Simulation summary

amorphous InGaZnO4, O atom (of a hydroxyl; neighbours Zn at 1.91 Å (which has 3 O), In at 2.11 Å (6 O), Zn at 2.40 Å (5 O); H at 0.998 Å; 1.0 Å from the defect) at interstitial H (charge -1; as a hydroxyl; nearest metals Zn at 2.2 Å, Zn at 2.4 Å, In at 2.8 Å, Ga at 2.9 Å and Zn at 3.1 Å) by r2SCAN ΔSCF (remark: a learned potential made the glass; metals trap two of the electrons, and in HSE06 such forms are almost never as stable as charge +1; includes a lasting rearrangement of the glass; without the cell's charged background, about 0.2 eV higher per unit of positive charge) => O 1s BE shift vs. mean O BE of the defect-free film 0.69 eV
amorphous oxide with a metal composition of In:Ga:Zn = 2:1:1, O atom (of a hydroxyl; neighbours Zn at 1.97 Å (which has 4 O), In at 2.23 Å (6 O), In at 2.30 Å (5 O); H at 0.987 Å; 0.99 Å from the defect) at interstitial H (charge -1; as a hydroxyl; nearest metals Zn at 2.5 Å, Ga at 2.8 Å, In at 2.8 Å, In at 3.0 Å and In at 3.0 Å) by LAK ΔSCF on r2SCAN geometries (remark: a learned potential made the glass; it may ionize in a larger cell; metals trap two of the electrons, and in HSE06 such forms are almost never as stable as charge +1; without the cell's charged background, about 0.2 eV higher per unit of positive charge) => O 1s BE shift vs. mean O BE of the defect-free film 0.70 eV
HfO2 on the Ga-terminated GaAs(001) surface, O atom (bonded to 2 Ga at 1.85 to 1.86 Å and 1 Hf at 2.12 Å; 0.1 Å into the GaAs from the interface) in a stack by PBEsol ΔSCF on HSE06 geometries (remark: atoms' shifts narrowly missed their lab check; one small model of the interface; includes this model's interface dipole) => O 1s binding energy shift relative to the average inside the amorphous HfO2 -0.15 eV, ΔEB(O 1s, initial state) relative to the amorphous HfO2 interior mean 0.12 eV, screening contribution to the O 1s binding energy shift relative to the average in the amorphous HfO2 interior -0.27 eV
amorphous oxide with a metal composition of In:Ga:Zn = 1:1:4, O atom (of a hydroxyl; neighbours In at 2.27 Å (which has 6 O), In at 2.32 Å (6 O), In at 2.44 Å (5 O); H at 1.004 Å; 1.0 Å from the defect) at interstitial H (charge -1; as a hydroxyl; nearest metals Ga at 2.5 Å, In at 2.5 Å, In at 2.6 Å, In at 2.7 Å and Zn at 2.8 Å) by LAK ΔSCF on r2SCAN geometries (remark: a learned potential made the glass; it may ionize in a larger cell; metals trap two of the electrons, and in HSE06 such forms are almost never as stable as charge +1; includes a lasting rearrangement of the glass; without the cell's charged background, about 0.2 eV higher per unit of positive charge) => O 1s BE shift vs. mean O BE of the defect-free film 0.61 eV
monoclinic HfO2(010) between Mo(110) electrodes, O atom (bonded to 4 Hf at 2.12 to 2.40 Å; 4.1 Å into the monoclinic HfO2(010) from the electrode's outer plane) in a stack by PBEsol ΔSCF on r2SCAN geometries (remark: atoms' shifts narrowly missed their lab check; one small model of the interface; the shift's zero is unsure by a few tenths of an eV) => O 1s core-electron binding energy shift (ΔCEBE), zeroed at the mean 3 to 5.5 Å from the metal in the monoclinic HfO2(010) layer -0.05 eV, O 1s ΔBE (initial-state part, ref. mean BE in m-HfO2(010) at 3–5.5 Å from the metal) -0.07 eV, O 1s final-state shift in BE vs. the average 3–5.5 Å from the metal in m-HfO2(010) 0.02 eV
amorphous oxide with a metal composition of In:Ga:Zn = 2:1:2, O atom (neighbours Ga at 1.96 Å (which has 4 O), Ga at 1.97 Å (5 O), In at 2.43 Å (6 O), In at 2.44 Å (7 O); 2.55 Å from the defect) at interstitial H (charge -1; as H on metal; nearest metals Ga at 1.7 Å, In at 1.9 Å, In at 3.0 Å, Ga at 3.0 Å and In at 3.2 Å) by r2SCAN ΔSCF (remark: not checked against measurements; a learned potential made the glass; usually not the lowest form at this charge; without the cell's charged background, about 0.2 eV higher per unit of positive charge) => O 1s BE shift vs. mean O BE of the defect-free film -0.73 eV
hydroxylated (-111) face of monoclinic-phase HfO2 bearing 2.3 terminal and 2.3 bridging OH groups per square nanometer, O atom (in C12H15HfO; bonded to H and Hf, and to Hf of the surface; donating an H bond to O) of the adsorbed product of the step O-Hf(MeCp)2(OMe)* + H2O → O-Hf(MeCp)2(OH)* + MeOH (earlier: Hf(MeCp)2Me(OMe) binds at O-H and loses Me as CH4), adsorbate coverage of 0.76 per nm² by r2SCAN ΔSCF on r2SCAN+rVV10 geometries (remark: not checked against measurements; the product may have lower forms) => ΔEB(O 1s) relative to O bound to 2 H in H2O(g) -2.95 eV, initial-state O 1s chemical shift referenced to O bonded to 2 H atoms in the free H2O molecule 0.56 eV, screening term in ΔEB(O 1s) relative to O bound to 2 H in H2O(g) -3.51 eV
Al0.25Ga0.75N(0001) with an overlayer of Al2O3, O atom (bonded to 3 Al at 1.78 to 2.00 Å; 6.4 Å from the defect's centre; 5.0 Å into the amorphous Al2O3 from the interface at the Ga face (0001) of Al0.25Ga0.75N) at an O vacancy (charge +1; spin moment 1 μB; 3.2 Å into the amorphous Al2O3 from the interface at the N face (000-1) of Al0.25Ga0.75N) in a stack by PBEsol ΔSCF on HSE06 geometries (remark: atoms' shifts narrowly missed their lab check; one small model of the interface; the glass has partly ordered; the mean of any spin-split line) => O 1s binding energy shift relative to the average inside the defect-free amorphous Al2O3 -0.11 eV
amorphous Al2O3 on amorphous In3GaZn2O8, O atom (bonded to 1 Al at 1.74 Å, 1 Zn at 2.04 Å and 1 In at 2.12 Å; 2.7 Å from the defect's centre; 0.7 Å into the amorphous In3GaZn2O8 from the interface) at an O vacancy (charge +2; 2.8 Å into the amorphous In3GaZn2O8 from the interface) in a stack by PBEsol ΔSCF on HSE06 geometries (remark: atoms' shifts narrowly missed their lab check; one small model of the interface; includes a wider rearrangement of the stack; atoms move off their sites) => O 1s BE shift vs. the same atom without the defect -0.22 eV, initial-state contribution to the O 1s core-level shift relative to the same atom without the defect -0.12 eV, final-state contribution to the O 1s core-level shift relative to the same atom without the defect -0.10 eV
alpha-quartz silica (space group P3221), P at the Si position adjacent to Ga at the Si position (PSi–GaSi), charge 0, atom: O with 1 P at 1.49 Å and 1 Ga at 1.90 Å, 1.5 Å from the defect by r2SCAN ΔSCF (remark: such values missed their lab check) => ΔBE(O 1s) vs. defect-free bulk 0.29 eV, O 1s BE shift due to initial-state effects, relative to the perfect lattice 0.51 eV, core-hole screening component of the oxygen 1s XPS chemical shift vs. the defect-free crystal -0.22 eV
monoclinic HZO (space group Pc), O vacancy adjacent to Si at the Hf position (VO–SiHf), polar orthorhombic phase, Hf and Zr in alternate (001) planes, charge 0, on the O site with 2 Hf at 2.04 to 2.13 Å and 1 Zr at 2.17 Å, atom: O with 1 Si at 1.69 Å and 2 Zr at 2.12 to 2.25 Å, 1.7 Å from the defect by r2SCAN ΔSCF (remark: such values missed their lab check) => oxygen 1s core-electron binding energy minus its value at the same site in the defect-free lattice 0.81 eV, O 1s core-level binding energy shift relative to the average over O sites in the perfect crystal 0.59 eV, initial-state component of the oxygen 1s XPS chemical shift, referenced to the same crystallographic site in the defect-free host 0.57 eV, final-state contribution to the O 1s core-level shift relative to the same site in the perfect crystal 0.24 eV
amorphous Al2O3 on cubic bixbyite In2O3(001), O atom (bonded to 4 In at 2.11 to 2.26 Å; 2.4 Å into the bixbyite In2O3 from the interface) in a stack by PBEsol ΔSCF on HSE06 geometries (remark: atoms' shifts narrowly missed their lab check; one small model of the interface) => core-level O 1s binding-energy shift (relative to the mean line inside the bixbyite In2O3) 0.04 eV, initial-state part of the O 1s shift (relative to the mean line inside the bixbyite In2O3) -0.04 eV, final-state (screening) part of the O 1s shift (relative to the mean line inside the bixbyite In2O3) 0.08 eV
anatase TiO2 (space group I41/amd), vacancy of O next to a vacancy of Ti, charge -2, atom: O with 2 Ti at 1.82 Å, 2.0 Å from the defect by HSE06 ΔSCF on r2SCAN geometries (remark: such values missed their lab check; HSE06 may give another structure) => ΔBE(O 1s) vs. defect-free bulk -0.65 eV
film of SiO2 on (110) Si0.75Ge0.25 fully strained to Si, O atom (bonded to 2 Si at 1.63 to 1.67 Å with an angle of 127°; 3.2 Å from the defect's centre; 0.9 Å into the amorphous SiO2 from the interface) at a Si dangling bond (backed by two Si and one Ge) (charge 0; spin moment 1 μB; 0.9 Å into the Si0.75Ge0.25 from the interface) in a stack by r2SCAN ΔSCF on HSE06 geometries (remark: atoms' shifts narrowly missed their lab check; one small model of the interface; the mean of any spin-split line) => O 1s binding energy shift relative to the average inside the defect-free amorphous SiO2 -1.06 eV
hexagonal lanthanum oxide, O self-interstitial adjacent to interstitial H (O_i–H_i), charge -1, on the O site with 6 La at 2.73 Å, atom: O with 1 H at 1.19 Å, 3 La at 2.28 to 2.36 Å and 2 O at 2.33 to 2.55 Å, part of the defect by PBEsol ΔSCF on r2SCAN geometries (remark: such values missed their lab check) => O 1s core-level binding energy shift relative to the average over O sites in the perfect crystal 0.11 eV
bare β-Ga2O3(010), O atom (in C2H3O2; bonded to C, and to Ga of the surface; one of 2 alike) of reacted acetic acid (split into C2H3O2 (on Ga) and H (on O)), coverage 0.73 per nm² by PBEsol ΔSCF on r2SCAN+rVV10 geometries (remark: not checked against measurements; the surface is metastable, as it has a lower form; other products may be lower) => ΔEB(O 1s) relative to C-bonded O in AcOH gas 0.31 eV